Simulation summary

1. α-Mg$_2$C$_3$, -2% biaxial strain in the (001) plane: LMBJ (remark: doubtful) directionally averaged hole effective mass (harmonic mean) 1.488 m0
2. orthorhombic Cu$_3$SbTe$_4$ [Pmm2, No. 25], Amm2 order: v2-sregTM calculated band gap 0.00 eV
3. IrCo12Ga3 [P4/mmm]: SevenNet-0 (machine-learned potential) cell volume per atom 11.5 Å3/atom
4. L12 Ni$_3$Fe, +1.5% biaxial strain in the (111) plane: PBEsol net magnetic moment μ 1.19 μB/atom; vs experimental value: unstrained Ni3Fe (Cu3Au type, Pm-3m): saturation moment per atom 1.2 μB (0 K, ordered state)
5. tetragonal C$_3$H$_9$In [P4$_2$/n, No. 86]: r2SCAN+D3(BJ) (remark: without LO-TO splitting) highest phonon wavenumber at q = 0 (without LO–TO splitting) 3156 1/cm
6. γ-MnO$_2$ [C2/m, No. 12]: MS0 (remark: not the ground state) net magnetic moment μ 1.00 μB/atom
7. Ba3MgTa2Se9 [P-3m1]: TASK conduction-band effective mass 0.28 m0
8. trigonal ordered Hg$_{0.125}$Mg$_{0.875}$S$_{0.75}$Se$_{0.25}$ [P3m1, No. 156]: r2SCAN conduction-band effective mass 0.31 m0